First-principles data

- RbMoF4 [P4/mbm]: PBE with spin-orbit coupling in second variation MAE per unit volume K (PBE) 0.30 MJ/m³, PBE magnetic anisotropy energy (MAE) per magnetic atom 0.190 meV, PBE orbital magnetic moment of the most magnetic atom -0.084 μ_B